DFT results

[mBEEF] GeSe2SnY4 (space group I-4m2): near-Fermi-level density of states (DOS, window half-width ≈ 0.4 eV) = 0.175 states/eV per atom
[r2SCAN+SOC] C5Hf2NbTa2 (space group I4/mmm), neutral tantalum monovacancy (VTa), periodic cell with 50 atoms: near-Fermi-level density of states (DOS, window half-width ≈ 0.4 eV) = 0.228 states/eV per atom